DFT results

Task: estimate the DFT-r2SCAN result for Ta3Cu4 (I4/mmm).
Answer: formation energy 0.1 eV per atom

Q: What does DFT-r2SCAN give for CaBi2HfO6 (#187)?
A: The mean electron effective mass is 0.68 electron masses.